First-principles data

Hf4Ru3Rh (space group I4/mmm) was studied in r2SCAN meta-GGA, where its real relative permittivity (n² − k²) at 633 nm equals 3.2 and its ε″(633 nm) equals 18.

Within HSE06 hybrid DFT, Rb₃AsSe₄ (space group Pnma, orthorhombic) is found to have a calculated band-gap energy of 2.31 eV.

Within r2SCAN meta-GGA, HfRu₂Zn (space group P4/mmm, tetragonal) is found to have a Ru quadrupolar coupling constant C_Q (absolute value) of 61.3 MHz, a maximum ruthenium nuclear quadrupole resonance (NQR) frequency of 17.1 MHz, a V_zz at the Zn nucleus of 0.57 ×10²¹ V/m², a η_Q(Zn) of 0.00, a Zn quadrupolar coupling constant C_Q (absolute value) of 1.69 MHz and a maximum zinc nuclear quadrupole resonance (NQR) frequency of 0.506 MHz.

Within r2SCAN meta-GGA, EuCu₂ (space group Imma, orthorhombic) is found to have an average Bader volume of Eu of 19.8 Å3 and an average Bader volume of Cu of 18.7 Å3.

La₆Au₂Al (space group Immm, orthorhombic) was studied in r2SCAN meta-GGA, where its density of states at the Fermi energy equals 1.15 per eV per atom.

CoPd3Al6 (space group P3m1) was studied in r2SCAN meta-GGA, where its imaginary part of the dielectric constant due to interband transitions at 0.5 eV equals 33, its imaginary part of the dielectric constant due to interband transitions at 0.75 eV equals 25, its imaginary part of the dielectric constant due to interband transitions at 1 eV equals 16, its imaginary part of the dielectric constant due to interband transitions at 1.25 eV equals 15, its imaginary part of the dielectric constant due to interband transitions at 1.5 eV equals 14 and its imaginary part of the dielectric constant due to interband transitions at 2 eV equals 13.

Within r²SCAN+rVV10 shifted to the HSE06 gap, Ag4IBrCl2 (space group I-4) is found to have an ordinary refractive index at 589 nm of 2.07 and a n (E ∥ c, λ = 589 nm) of 2.10.

scheelite-type RbTcO₄ was studied in HSE06 hybrid DFT, where its calculated minimum vertical gap between the valence and conduction bands equals 4.93 eV and its calculated band gap with SOC equals 4.93 eV.

Within r2SCAN meta-GGA, BaAg₂In₃ (space group Cmcm, orthorhombic) is found to have an intensity reflection coefficient at 450 nm of 64 %, an intensity reflection coefficient at 550 nm of 62 %, an intensity reflection coefficient at 633 nm of 62 % and an intensity reflection coefficient at 650 nm of 62 %.

Ag₆InF₁₂ (space group R3̄, rhombohedral) was studied in r2SCAN meta-GGA, where its E_hull equals 9 meV per atom, its cohesive energy per atom equals 3.18 eV atom⁻¹ and its theoretical density equals 5.83 g cm⁻³.

Within r2SCAN meta-GGA, GaNb₄Se₈ (space group F4̄3m, cubic) is found to have a V_zz at the Ga nucleus of 0.00 ×10²¹ V/m², a V_zz at the Nb nucleus of 2.11 ×10²¹ V/m², a η_Q(Nb) of 0.00, a Nb quadrupolar coupling constant C_Q (absolute value) of 16.3 MHz and a maximum niobium nuclear quadrupole resonance (NQR) frequency of 2.72 MHz.

Within HSE06 hybrid DFT, Ra₂YbRuO₆ (space group Fm3̄m, cubic) is found to have a calculated band-gap energy of 2.22 eV.